Calculations on the initial uptake of bis(ethylbenzene)molybdenum after the inhibitor acetic acid (100 Pa; a layer with a one-molecule gap in each cell wherever it stays) on bare TiN(100) versus amorphous Al2O3 with 7.2 OH per nm² (precursor at 10 Pa) with transition-state theory on rev-vdW-DF2//r2SCAN+rVV10 (no better than guessing on published processes) (remark: this method missed its lab check on sticking probabilities; first steps on ideal surfaces, not a film's selectivity; one patch of a glass that a learned potential made; the slab has a lower form; this approach missed its lab check on selectivity; uptake on Al2O3 is rough; uptake on TiN(100) is rough) yield a log10 of the uptake rate on TiN(100) over that on Al$_{2}$O$_{3}$ at 150 °C of -12.8, a log10 of the uptake rate on TiN(100) over that on Al$_{2}$O$_{3}$ at 250 °C of -10.5 and a log10 of the uptake rate on TiN(100) over that on Al$_{2}$O$_{3}$ at 350 °C of -8.9.
Calculations on a Hf atom (in C9H17HfN2; bonded to 2 N and 5 C, and to O of the surface) of the adsorbed product of the step O-H* + HfCp(NMe2)3 → O-Hf(C5H5)(NMe2)2* + HNMe2 on α-cristobalite SiO2(101) with 4.9 single silanols per nm² (coverage 0.61 per nm²) with r2SCAN ΔSCF on r2SCAN+rVV10 geometries (remark: not checked against measurements; the product may have lower forms; less sure for a transition metal in a compound) yield a Hf 4f7/2 BE shift vs. Hf bound to 3 N and 5 C in CpHf(NMe2)3 vapor of 0.89 eV, an initial-state part of the Hf 4f7/2 shift (relative to Hf bonded to 3 N and 5 C in gaseous HfCp(NMe2)3) of 1.29 eV and a final-state (screening) part of the Hf 4f7/2 shift (relative to Hf bonded to 3 N and 5 C in gaseous HfCp(NMe2)3) of -0.40 eV.
Calculations on gaseous SnCl2(OtBu) (name: (tert-butoxo)dichlorotin) with ωB97M-V without VV10//ωB97X-D3(BJ) yield a permanent dipole moment (PDM) of 3.33 D.
With CCSD(T)//ωB97X-D3(BJ), we obtain for the gas-phase reaction Al(CH3)3 + cyclo[CH2SiH2CH2SiH2] → Al(CH2SiH2CH2SiH2CH3)(CH3)2 (second reactant: a molecular model of a carbosilane ring of two Si; surface modeled: a low-k organosilicate) (remark: not checked against measurements) an activation enthalpy ΔH‡ at 298 K for the singlet pathway from isolated reactants of 95.5 kJ/mol.
With GGA-PBEsol, we obtain for an isolated aluminum adatom at an A step on Al(111) (remark: the same calculation in r2SCAN+rVV10 missed its lab check on barriers) an energy barrier for adatom hops across the upper terrace of 0.025 eV, an E$_{d}$ for hopping along the lower side of the step edge of 0.352 eV, a descent saddle-point energy for the hop mechanism, relative to the upper-edge adsorption site of 0.458 eV, an additional step-edge barrier for hopping down, taken as descent saddle energy minus terrace saddle energy of 0.382 eV, an interlayer diffusion barrier by the exchange (push-out) mechanism, from the upper step edge of 0.035 eV and a Schwoebel barrier for exchange at the step edge (descent saddle less terrace saddle) of -0.040 eV.
Calculations on intralayer N interstitial in free-standing monolayer 1T-SnSe$_{2}$ with dielectric-dependent range-separated hybrid r2SCAN yield a favored charge state with the Fermi energy at the gap centre of 0.00 e, an upper limit of the stable charge-state range of 1 e and a minimum stable defect charge q$_{min}$ of -1 e.
Calculations on oxygen at the Σ13 (320)[001] symmetric tilt boundary of face-centered cubic Cu (one solute atom per 0.69 nm²) with r²SCAN (remark: this method missed its lab check) yield a segregation energy from interstitial solution in bulk copper to the energetically most favourable site (negative if bound) of -1.14 eV.
With DD-PBE0 + transition-state theory with r2SCAN prefactors, we obtain for a-In-Ga-Zn-O (In:Ga:Zn = 4:2:3) containing an H_i defect (mean over sites) (remark: a learned potential made the glass; not checked against measurements; in r2SCAN it would probably ionise first at some sites) a log10 rate constant (s⁻¹) at 100 °C for M–H → M′–H transfer over the lowest barrier, q = -1 of 2.7, a log10 rate constant (s⁻¹) at 250 °C for M–H → M′–H transfer over the lowest barrier, q = -1 of 5.6 and a log10 rate constant (s⁻¹) at 400 °C for M–H → M′–H transfer over the lowest barrier, q = -1 of 7.3.
Calculations on the aqueous conversion of [Sn(C3H4N2)(H2O)3]²⁺ (distorted seesaw, singlet, ligand bound by 1 ring N, protonated at ring N) to [Sn(C3H4N2)(H2O)5]²⁺ (pentagonal pyramidal, singlet, ligand bound by 1 ring N, protonated at ring N) (balanced by liquid water; ligand, in any protonation state: imidazole) with r2SCAN-D4/SMD//B3LYP-D4 with no outer waters (remark: not checked against measurements) yield a standard ΔG at 25 °C of 12.8 kJ/mol.
With r2SCAN+rVV10//rev-vdW-DF2, we obtain for the reaction 1/2 [RhCl(PF3)2]2(g) + 3/2 Al(C2H5)3(g) → RhAl(s) + 1/2 Al(C2H5)Cl2(g) + 2 PF3(g) + 2 C2H4(g) + 2 C2H6(g) (remark: this method missed its lab check, putting depositions too far uphill) an electronic reaction energy ΔE$_{r}$ of -1.50 eV, a Gibbs free energy change at 200 °C for gaseous reactants and products each at 1 bar of -4.69 eV, a Gibbs free energy change at 300 °C for gaseous reactants and products each at 1 bar of -5.30 eV and a Gibbs free energy change at 400 °C for gaseous reactants and products each at 1 bar of -5.89 eV.
Calculations on F loss from MoF$_{6}$* to give MoF$_{5}$* and F* on the Si-terminated (112) facet of tetragonal-phase MoSi$_{2}$ already carrying 7.3 H adatoms per nm² (1.24 nm² cell) with rev-vdW-DF2 (remark: this method missed its lab check on clean surfaces' barriers; the surface itself rearranges; the layer rearranges into a higher form than its reference, and a lower one may exist; the saddle is mainly another motion than the bond's breaking) yield an E$_{TS}$ relative to the gas-phase reactant of -1.73 eV.
Calculations on monoclinic (P21/c) Hf0.5Zr0.5O2 with Ga on 6.25% of the cation sites and compensating vacancies on 1.56% of the O sites (clamped to the polar phase's (111) plane at -2% biaxial strain, in its own lowest orientation, one quasi-random Hf15Zr15Ga2O63 cell) with r2SCAN+rVV10 (remark: the monoclinic phase is strongly distorted) yield a cell volume per cation of 34.20 Å3 and a σ$_{∥}$ (mean in-plane stress, tensile positive) of -2.6 GPa.
With LAK on r2SCAN geometries, we obtain for an H atom (neighbours Ga at 1.67 Å (which has 3 O), In at 2.04 Å (5 O), In at 2.40 Å (5 O); nearest O at 2.52 and 2.59 Å) at an O vacancy holding two H (charge +2; as one H on metal and a hydroxyl; the missing O was bonded to 2 In and 1 Ga; nearest metals Ga at 1.9 Å, In at 2.0 Å, In at 2.3 Å, Ga at 3.3 Å and Zn at 3.6 Å) in a-InGaZnO$_{4}$ model prepared by cooling at 3 K/ps (remark: such values missed their lab check, which had only other elements; a learned potential made the glass) a ²H QCC (C_Q) of 0.061 MHz and a quadrupolar asymmetry parameter η$_{Q}$ of 0.45.
With optB88-vdW//PBE0-D3(BJ), we obtain for the gas-phase reaction Zn(C2H5)(dmap) → Zn(C2H5)(CH3) + CH3N(CH3)CH2CHO (dmap: 1-dimethylamino-2-propoxide) (remark: the same calculation in ωB97M-V missed its lab check on main-group barriers) a ΔH‡_298 (single step) of 181.2 kJ/mol.
With ωB97M-V/SMD//B3LYP-D4, we obtain for the aqueous-phase scission of the Si-C linkage by F⁻ in the Si(OSiH$_{3}$)$_{2}$(OH)-CH$_{3}$ cluster representing a low-κ organosilicate dielectric (3 further explicit waters, etchant at 1 mol/L, associative path) (remark: this method missed its lab check) a ΔG‡ component at 25 °C from the electronic energy in vacuum of 26.8 kJ/mol, a continuum solvation contribution to the Gibbs energy of activation at 25 °C of 80.0 kJ/mol, a zero-point vibrational energy (ZPVE) contribution to the Gibbs energy of activation at 25 °C of 1.3 kJ/mol, a thermal enthalpy contribution to ΔG‡ at 25 °C of -3.5 kJ/mol and a ΔG‡ − ΔH‡ at 25 °C (entropic term, −TΔS‡) of 64.9 kJ/mol.
With optB88-vdW//rev-vdW-DF2, we obtain for Ir(CH$_{2}$CHCH)* → Ir* + CH$_{2}$CHCH* on the Si-terminated IrSi(011) surface (b < a < c) (remark: this method puts whole depositions too far uphill) an energy of reaction with all species adsorbed separately of 0.18 eV.
With RPBE ΔSCF on r2SCAN+rVV10 geometries, we obtain for a Si atom (in C8H21N2Si; bonded to H and 2 N, and to Co of the surface) of reacted SiH2(NHtBu)2 (split into C8H21N2Si (on Co and Si) and H (on Co and Si)) on CoSi$_{2}$(111) without adsorbates, its outer trilayer consisting of one Co plane between two Si planes (coverage 0.91 per nm²) (remark: its lab check passed, but had no case like this; other products may be lower) a BE(Si 2p3/2) relative to the Fermi edge with single-line experimental calibration of 100.33 eV and a Si 2p3/2 relative binding energy (substrate line set to zero) of 0.83 eV.
Calculations on an O atom (bonded to 2 In and 2 Zn; 3.73 Å from the defect) at interstitial H (charge -1; as a hydroxyl; nearest metals Zn at 2.3 Å, Zn at 2.5 Å, In at 2.8 Å, In at 2.8 Å and Zn at 2.9 Å) in amorphous InGaZnO_x (In/Ga/Zn molar ratio 3/1/2) with HSE06 on r2SCAN geometries (remark: such values missed their lab check; a learned potential made the glass; it may ionize in a larger cell; metals trap two of the electrons, and in HSE06 such forms are almost never as stable as charge +1) yield a ¹⁷O C_Q of 1.88 MHz.
With PBE0-D3(BJ)//ωB97X-D3(BJ), we obtain for the gas-phase ion-pair formation e⁻ + PCl2(OiPr) → PCl(OiPr)⁺ + Cl⁻ + e⁻ (remark: not checked against measurements) a thermodynamic threshold (T = 0 K) of 7.33 eV.
Calculations on Mg replacing Mo in 2H-molybdenum diselenide in P6$_{3}$/mmc, no. 194 with r2SCAN+rVV10 with HSE06 band edges yield a max. stable charge state q of 0.00 e and a lowest stable charge state q of -2 e.
With HSE06 (relaxed in HSE06), we obtain for fluorine substituting for oxygen in amorphous indium gallium oxide with In:Ga = 2:1 (mean over sites) (remark: a learned potential made the glass; not checked against measurements; the sites that gave a value needn't be typical) a V_O filling energy per ½F$_{2}$ (charge 0 vacant, +1 occupied, ε$_{F}$ at the CBM, negative if energy is released) of -4.62 eV and a V_O filling energy per ½F$_{2}$ (charge +2 vacant, +1 occupied, ε$_{F}$ at the CBM, negative if energy is released) of -4.00 eV.
Calculations on the recoil ejection of SiCl3 from the surface of H-terminated Si(100)-(2×1) (one H per dimer atom) after addition of 5.1 HCl per nm² (kick along the outward normal to the group SiCl3 as a whole, which has 1 Si-Si bond to the surface and whose Si lies 1.07 Å below the highest atom, 1.18 nm² cell at 0 K, one trajectory after a recoil of 4.402 eV) with r2SCAN molecular dynamics yield an outward normal displacement Δz of SiCl$_{3}$ at 20.59 fs of 0.5 Å, an outward normal displacement Δz of SiCl$_{3}$ at 44.79 fs of 1.02 Å, an outward normal displacement Δz of SiCl$_{3}$ at 73.39 fs of 1.52 Å, an outward normal displacement Δz of SiCl$_{3}$ at 112.99 fs of 2.01 Å and an outward normal displacement Δz of SiCl$_{3}$ at 194.39 fs of 2.51 Å.
Calculations on the reaction MoO2Cl2 → MoOCl2* + O* on Ru(0001) with a (2×2) overlayer of 0.25 ML O in hcp hollow sites (1.01 nm² cell) with r2SCAN+rVV10 yield a d$_{TS}$(Mo–O) of the bond cleaved in the reaction of 2.69 Å and a lower bound on the saddle-point imaginary frequency of 42 cm-1.
Calculations on the aqueous cleavage of the Ge-Si bond of Ge(SiH3)(OH)2-SiH3 (a cluster model of SiGe) by water (helped by F⁻) (3 further explicit waters, etchant at 1 mol/L, associative path) with ωB97M-V/SMD//B3LYP-D4 (remark: this method missed its lab check; the change with temperature is unreliable; ωB97M-V's barriers for Ge and SiGe are far above those from measured etch rates) yield a ΔG‡ at 80 °C (maximum rise in G from the reactants or any prior minimum) of 145.0 kJ/mol and a log10 of the reaction rate per bond in 1/s from the Eyring equation at 80 °C with 1 M etchant of -8.6.